Calculated properties

compound	space group	case	functional	remark	result
Sn3As4	P-43m	at 2 GPa	LDA	-	orientationally averaged effective hole mass (harmonic average) 0.326 m₀
In6GaAlN8	P3m1	+2.4% biaxial strain in the (0001) plane, other dimensions held	PBEsol	doubtful: the gap is so narrow that the bands may be inverted	orientationally averaged effective hole mass (harmonic average) 0.105 m₀
In₃Al₅PAs₇	Pm	-	SCAN+rVV10	-	orientationally averaged effective hole mass (harmonic average) 0.220 m₀; median ħω of optical transitions 4.455 eV
MnTiF₆	P1̄	(010) plane strained biaxially by -3%	r2SCAN	doubtful	orientationally averaged effective hole mass (harmonic average) 2.169 m₀
HfTa₂WO₁₀	P4	at 10 GPa	LDA	doubtful	orientationally averaged effective hole mass (harmonic average) 0.577 m₀
HfSe₂	Pca2₁	-	PBEsol	-	orientationally averaged effective hole mass (harmonic average) 0.247 m₀
Ne	Fm3̄m	-	r2SCAN+D3(BJ)	doubtful: two programs disagree under rVV10	orientationally averaged effective hole mass (harmonic average) 5.431 m₀
AgRa2ReO6	Fm-3m	-	r2SCAN	doubtful	orientationally averaged effective hole mass (harmonic average) 0.681 m₀
Bi₂GeN₂O₂	P3̄m1	-	SCAN	-	orientationally averaged effective hole mass (harmonic average) 1.002 m₀; median ħω of optical transitions 4.388 eV
Cu₂ZnGa₂S₅	Cm	-	PBEsol	-	orientationally averaged effective hole mass (harmonic average) 0.666 m₀
Al2SSe2	I41md	at 4 GPa	PBEsol	-	orientationally averaged effective hole mass (harmonic average) 0.396 m₀
C₂F₆Hg₂O₆S₂	P1̄	at 1.5 GPa	r2SCAN+D4	doubtful	orientationally averaged effective hole mass (harmonic average) 4.914 m₀
RbKSe₅	Cm	-	PBEsol	-	orientationally averaged effective hole mass (harmonic average) 0.435 m₀
In₆AlAsP₂Sb₄	Cm	-	r2SCAN	doubtful: the gap is so narrow that the bands may be inverted	orientationally averaged effective hole mass (harmonic average) 0.059 m₀
SrTa2O6	P-31m	+2.4% biaxial strain in the (10-10) plane	MS0	doubtful	orientationally averaged effective hole mass (harmonic average) 5.136 m₀
SnMg2S3	P3m1	-	r2SCAN	-	orientationally averaged effective hole mass (harmonic average) 1.156 m₀